Calculated properties

Task: estimate the r2SCAN+rVV10 result for the ligand transfer F* + Hhfac → hfac* + HF, which hands hfac to a top Hf atom (originally bonded to 5 F and 1 O) on amorphous HfO2 with 6.7 F per nm² (1.19 nm² cell) (remark: this method missed its lab check on barriers; a higher saddle may lie on the way; a lower path may exist; a more strongly bound state lies off this path; one patch of a glass that a learned potential made; the barrier may be largely the molecule's release from another site; the surface is metastable, as it has a lower form).
Answer: highest overall barrier between any state and a later state, with the desorption step counted 1.05 eV

Task: estimate the RPBE//r2SCAN+rVV10 result for the reaction OH* + aniline → NHPh* + H2O (surface group's replacement) on a-InGaZnO₄ slab with a surface OH concentration of 6.9 per nm² (1.16 nm² supercell) (remark: not checked against measurements; a higher saddle may lie on the way; one patch of a glass that a learned potential made; other bonds change too; the barrier may be largely the molecule's release from another site; the path ends above the lowest product, and the step's own rise may be far lower).
Answer: overall barrier height including desorption, max(Ej − Ei) over all states i and later states j 1.10 eV

Task: estimate the RPBE on rescaled rev-vdW-DF2 geometries result for F diffusion from a deeper to a shallower site at Co/Si-terminated CoSi(100) (4 F* per cell, areal density 5.1 nm⁻², weakest-binding F emerging from its minimum-energy site ≤ 2.15 Å deep to its minimum-energy surface site, other F* staying adsorbed) (remark: not checked against measurements; the saddle leads to a state with another adatom moved).
Answer: overall barrier height excluding zero-point energy 0.05 eV

Q: What does rev-vdW-DF2 give for C out-diffusion at the N-terminated ε-TaN(10-11) surface (from the preferred subsurface site in the top 2.15 Å to the preferred adsorption site, at 1.2 C atoms per nm²) (remark: not checked against measurements; a host atom moved far off its site; metastable, as a structure with a displaced host atom lies lower)?
A: The overall barrier height excluding zero-point energy is 1.15 eV.

Q: What does ωB97M-V//r2SCAN+rVV10 give for the ligand transfer F* + SiF3Cl → Cl* + SiF4, which hands Cl to a top Ga atom (originally bonded to 3 F and 2 O) on (010) surface of fluorinated β-Ga₂O₃, 11.6 F atoms/nm² (1.37 nm² surface cell) (remark: r2SCAN+rVV10 missed its lab check on barriers; a more strongly bound state lies off this path; includes a rearrangement after desorption; the barrier may be largely the molecule's release from another site; the surface is metastable, as it has a lower form)?
A: The highest overall barrier between any state and a later state, with the desorption step counted is 0.48 eV.

Task: estimate the HSE06-D3(BJ)//r2SCAN+rVV10 with a ωB97M-V cluster correction result for the reaction N-H* + Al(OiPr)3 → N-Al(OiPr)2* + iPrOH (first ligand exchange) on β-Si₃N₄(0001) terminated with 6.0 NH₂ and 6.0 NH groups per nm² (1.50 nm² supercell) (remark: r2SCAN+rVV10 missed its lab check on barriers; the path ends above the lowest product, and the step's own rise may be far lower).
Answer: overall barrier height including desorption, max(Ej − Ei) over all states i and later states j 2.27 eV

Task: estimate the HSE06-D3(BJ)//r2SCAN+rVV10 result for the reaction Si-H* + NiCp2 → Si-Ni(C5H5)* + CpH (ligand exchange on a hydrogen-ended surface) on H-terminated Si(100)-(2×1) with one H per dimer atom (1.18 nm² surface cell) (remark: not checked against measurements; a spin crossing wasn't calculated; includes a rearrangement after desorption; its electronic state is in doubt).
Answer: energetic span δE, max(Ej − Ei) with state j after state i, desorption included 1.20 eV

Q: What does RPBE on rescaled rev-vdW-DF2 geometries give for S migration toward the interior of ruthenium at its stepped (10-15) surface (sulfur coverage 1.0 nm⁻², from the most favorable site on the surface to the most favorable one at most 2.15 Å beneath it) (remark: not checked against measurements; the saddle leads to a state with a displaced host atom)?
A: The overall barrier height excluding zero-point energy is 4.55 eV.

Q: What does rev-vdW-DF2//r2SCAN+rVV10 give for the etch step *SbH2 + *SbH → *Sb + SbH3(g) (SbH3 forming from SbH2 and a neighbouring SbH; once the site has reacted with 3 HBr) on clean GaSb(110) surface (1.58 nm² surface cell) (remark: not checked against measurements; a better way to the gas may need less; a higher saddle may lie on the way; includes a rearrangement after desorption; other bonds change too; the initial surface may have a lower form; the path doesn't form the gaseous product)?
A: The maximum energy increase from any state to any later state along the reaction path, counting desorption is 1.41 eV.

Task: estimate the rev-vdW-DF2//r2SCAN+rVV10 result for the etch step (*O)3SiF + HF(g) + HF(g) → (*O)2SiF2 + *OH + HF(g) (HF breaking the Si-O back bond, with a second HF as the proton's relay) on α-cristobalite SiO₂(101) with a surface NH₂ density of 4.9 nm⁻² (1.63 nm² surface cell) (remark: r2SCAN+rVV10 missed its lab check on barriers; a better way to the gas may need less; the surface is metastable, as it has a lower form).
Answer: maximum energy increase from any state to any later state along the reaction path, counting desorption 1.62 eV

Q: What does BEEF-vdW on rescaled rev-vdW-DF2 geometries give for bulkward diffusion of O at Co(0001) (ferromagnetic) (2 O adatoms per cell (4.2 per nm²), the least tightly bound one going from its lowest-energy absorbed state up to 2.15 Å deep to the lowest-energy one 2.15–4.3 Å deep, the rest staying on the surface) (remark: not checked against measurements; a lower route may have been missed)?
A: The overall barrier height excluding zero-point energy is 1.46 eV.

Q: What does BEEF-vdW on rescaled rev-vdW-DF2 geometries give for inward migration of atomic hydrogen at the (100) surface of rhodium (θ_H = 10.4 nm⁻² (6 atoms/cell), least-bound adatom, IS: lowest on-surface minimum, FS: lowest subsurface minimum at depth ≤ 2.15 Å, rest of the adlayer still adsorbed) (remark: not checked against measurements; the saddle leads to a state with another adatom moved)?
A: The overall barrier height excluding zero-point energy is 0.93 eV.

Q: What does BEEF-vdW on rescaled rev-vdW-DF2 geometries give for O diffusion from a deeper to a shallower site at Si/Ti-terminated Ti₅Si₃(0001) (from the preferred subsurface site in the top 2.15 Å to the preferred adsorption site, at 2.1 O atoms per nm²) (remark: not checked against measurements)?
A: The overall barrier height excluding zero-point energy is 1.41 eV.

Task: estimate the HSE06-D3(BJ)//r2SCAN+rVV10 result for the ligand transfer F* + BCl3 → Cl* + BFCl2, which hands Cl to a top Al atom (originally bonded to 6 F) on (01-12) surface of α-AlF₃ at its hexacoordinate site (1.92 nm² surface cell) (remark: r2SCAN+rVV10 missed its lab check on barriers; a lower path may exist; a more strongly bound state lies off this path).
Answer: highest overall barrier between any state and a later state, with the desorption step counted 0.81 eV

Q: What does rev-vdW-DF2 give for H in-diffusion at the Si-terminated (10-11) surface of hexagonal MoSi₂ (7 H adatoms per cell (9.8 per nm²), the least tightly bound one going from its lowest-energy absorbed state up to 2.15 Å deep to the lowest-energy one 2.15–4.3 Å deep, the rest staying on the surface) (remark: not checked against measurements)?
A: The overall barrier height excluding zero-point energy is 0.57 eV, the change in the energy barrier on including zero-point energy is -0.01 eV and the kinetic prefactor (300 °C) is 9.1e+12 s⁻¹.

Task: estimate the r2SCAN+rVV10 on rescaled rev-vdW-DF2 geometries result for near-surface diffusion of F deeper into Ni/Si-terminated NiSi(111) (axis order b < a < c, weakest-bound atom of the adsorbed F layer, 5.2 nm⁻² or 4 per cell, with the others on the surface, most stable site (depth ≤ 2.15 Å) to most stable site (depth 2.15–4.3 Å)) (remark: not checked against measurements; metastable, as a structure with another adatom moved lies lower).
Answer: overall barrier height excluding zero-point energy 0.48 eV